1. cubic indium arsenide (InAs) [F$\bar{4}$3m], substitutional Sn on the In site at the (111) intrinsic stacking fault, q = +1, with respect to the same defect in the bulk on the polar fault's low-energy side: r2SCAN (VASP) (remark: not checked against measurements; uncertain by about 0.005 eV from the potential step across the fault) site energy ΔE in a hexagonal (h) stacking environment, 0.4 Å from the centre of the planar defect towards the cation-terminated face 0.016 eV, relative defect energy ΔE at a hexagonal (h) site 3.1 Å from the fault mid-plane towards the anion-polar face 0.031 eV, site energy at 4.0 Å from the fault center toward the cation face (cubic stacking) 0.002 eV, site energy at 11.1 Å from the fault center toward the cation face (cubic stacking) 0.000 eV
2. cubic ruthenium (Ru) [Fm$\bar{3}$m], substitutional Nb on the Ru site at the (111) intrinsic stacking fault, referenced to the corresponding site in the bulk crystal: PBEsol on rescaled r2SCAN geometries (VASP) (remark: not checked against measurements) site energy ΔE in a hexagonal (ABA) stacking environment, 1.1 Å from the central plane of the planar defect 0.171 eV, E$_{seg}$ (cubic stacking, 3.2 Å from the fault midplane) 0.029 eV, E$_{seg}$ (cubic stacking, 5.4 Å from the fault midplane) -0.046 eV